Simulation summary

CCSD(T)//ωB97X-D3(BJ) predicts that the gas-phase dissociative electron attachment e⁻ + Hdmae → (CH3)2NCH2CH2⁻ + OH (parent molecule: 2-dimethylaminoethanol) (remark: not checked against measurements) has a thermodynamic energy threshold E_thr at 0 K of 3.81 eV. transition-state theory on r²SCAN-D4//PBE0-D3(BJ) gives the gas-phase reaction Rh(thd)3 + H2 → RhH(thd)2 + Hthd (thd: 2,2,6,6-tetramethyl-3,5-heptanedionato) (remark: not checked against measurements; oxidative addition wasn't searched) a log10(k_obs/s⁻¹) under pseudo-first-order conditions, 100 Pa co-reactant, 200 °C of -12.8, a log10(k_obs/s⁻¹) under pseudo-first-order conditions, 100 Pa co-reactant, 300 °C of -9.7 and a log10(k_obs/s⁻¹) under pseudo-first-order conditions, 100 Pa co-reactant, 400 °C of -7.5. r²SCAN+rVV10//rev-vdW-DF2 predicts that the surface reaction AlH(CH3)2Br* + TiBr3* ⟶ Ti(CH3)Br3* + AlH(CH3)Br* on the Al-terminated Al3Ti(110) slab (remark: this method puts whole depositions too far uphill; may include the slab's own magnetism; the program warned about an electronic state) has a reaction energy relative to isolated adsorbed species, without coadsorbate interactions of -0.22 eV. r²SCAN+rVV10 gives layer-ordered wurtzite AlN with In on 16.7% of cation sites, filling one basal plane after the next adjacent one (supercell of Al40In8N48, σ_ij = 0 for all components) an average volume per cation of 22.31 Å3, a c/a axial ratio of 1.619 and an average internal parameter u of 0.3777. transition-state theory on r²SCAN+rVV10 gives Mo(CO)6 adsorbed on a full inhibitor layer of trimethoxy(propyl)silane (bound by Si(nPr)(OMe)3 → SiC5H13O2* + CH2O* + ½ H2; 2.0 per nm²), less one molecule per cell, on W(110) (clean surface) (surface cell area 1.48 nm²) (remark: not checked against measurements; the reference layer relaxed to a lower form; with estimated vibrations) an Arrhenius parameter E_a of molecular desorption at 250 °C of 0.83 eV, a log10 of the pre-exponential factor for molecular desorption in s⁻¹ at 250 °C of 19.5, a base-10 logarithm of the rate constant for desorption of the intact molecule in s⁻¹ at 150 °C of 9.6, a base-10 logarithm of the rate constant for desorption of the intact molecule in s⁻¹ at 250 °C of 11.5 and a base-10 logarithm of the rate constant for desorption of the intact molecule in s⁻¹ at 350 °C of 12.8. r²SCAN + T-matrix and Boltzmann transport gives W_B in cubic boron arsenide (-1 charge state, W relaxes to an interstitial-like position next to the vacated site, phonon scattering by free carriers not included) (remark: this method missed its lab check on dopants that give free carriers; rough, as its electronic state depends on the k-points) a threshold defect concentration (10% decrease in lattice thermal conductivity κ_lat, 300 K) of 1.7e+17 cm^-3 and a threshold defect concentration (50% decrease in lattice thermal conductivity κ_lat, 300 K) of 1.7e+18 cm^-3. r²SCAN predicts that Ru_Al in rhombohedral aluminum fluoride has a d_NN(Ru–F) at q = -1 of 2.05 Å and an off-center distance of the Ru dopant, charge state -1 of 0.00 Å. r²SCAN + Boltzmann transport with a constant relaxation time gives A15 Mo3Si [Pm-3n] (r2SCAN structure) (remark: this method missed its lab check on Hall coefficients for a constant mean free path; the mean Hall coefficient's sign depends on the scattering that is assumed) a weak-field ordinary Hall coefficient at 295 K of 0.163 ×10⁻¹⁰ m³/C. LAK gives N interstitial in an electrode/dielectric/electrode stack of (001)-oriented monoclinic HfO2 between Ti3AlC(001) (in the outermost atomic layer of the electrode at interface 1, areal density 7.5×10¹³ cm⁻²) (remark: one site in one model; only its sign was checked against measurements) a ΔΦ_e, positive for increasing effective work function of -0.02 eV. ωB97M-V//r²SCAN+rVV10 predicts that HfCl4 adsorbed on a full inhibitor layer of benzotriazole (bound by benzotriazole + OH* → C6H4N3* + H2O; 2.1 per nm²), less one molecule per cell, on amorphous SiO2 with 4.1 OH per nm² (1.45 nm² cell) (remark: not checked against measurements; one patch of a glass that a learned potential made; the reference layer relaxed to a lower form; the slab has a lower form) has a molecular adsorption energy (negative if bound) of -1.56 eV. r²SCAN on r²SCAN+rVV10 geometries predicts that a surface Al atom (bonded to 4 O, and to O of the adsorbate; 2.4 Å below the adsorbate-free surface's top heavy atom) beside reacted atomic O (turned into HO2 (with OH from the slab, on Al)) on amorphous Al2O3 with 7.2 OH per nm² (coverage 0.90 per nm²) (remark: one small patch, and a learned potential made the glass; the surface is metastable, as it has a lower form; other products may be lower) has an Al Bader charge (ground state) of 2.50 e and an Al Bader charge (core-hole state, incl. hole charge) of 2.93 e. ωB97M-V/C-PCM//B3LYP-D4 gives the aqueous oxidation of the Ge-Ge bond of GeH2(GeH3)-GeH3 (a cluster model of germanium) by ClO⁻ (3 further explicit waters, etchant at 1 mol/L, one-step oxidation) (remark: this method missed its lab check; ωB97M-V's barriers for Ge and SiGe are far above those from measured etch rates) a ΔG‡(25 °C, largest rise from reactants or any earlier minimum) of 121.2 kJ mol⁻¹ and a log10 of the Eyring rate constant per bond (s⁻¹) at 25 °C and 1 M etchant of -8.4. r²SCAN gives m-ZrO2 (space group P21/c) with substitutional La at 3.12% and Gd at 3.12% of cation sites plus charge-compensating vacancies at 1.56% of O sites (relaxed lattice parameters and positions (zero stress), one Zr30LaGdO63 SQS, no configurational averaging) (remark: not checked against measurements; 4f levels left out) a calculated band gap E_g (counting any defect levels) of 3.93 eV. B2GP-PLYP-D3(BJ)//ωB97X-D3(BJ) predicts that gaseous HfCpCl⁻ (doublet, anion of: chloro(cyclopentadienyl)hafnium) has a ΔE_elec (quartet − doublet) of 0.44 eV. r²SCAN+rVV10 gives Co(acac)3 adsorbed on bare Cu(111) (coverage 0.67 per nm², intact) (remark: partly dissociated, with a bond stretched by over 18%) an adsorbate charge state from Bader charge analysis (net charge, electron gain negative) of -0.76 e, a ΔΦ of -1.42 eV and a modulus of the adsorbate's Hirshfeld-projected spin magnetic moment of 0.66 μ_B. r²SCAN+rVV10 predicts that one Ca atom on free-standing monolayer h-BN with a four-atom hole (one B and its three neighbours) (remark: not checked against measurements; leaving the opening costs more) has an energy barrier for passing through the monolayer from the landing site of 0.38 eV.